First-principles data

Q: What does HSE06 give for substitutional Mo on the In site in wurtzite indium nitride in P6<sub>3</sub>mc, #186 (defect charge of +3) (remark: from a small supercell, whose images affect the defect strongly)?
A: The on-site force constant of Mo along the softest direction is 38.7 eV/Å², the on-site IFC of Mo (intermediate axis) is 39.6 eV/Å² and the maximum principal value of the onsite force-constant tensor Φ<sub>ii</sub> of the molybdenum atom is 39.6 eV/Å².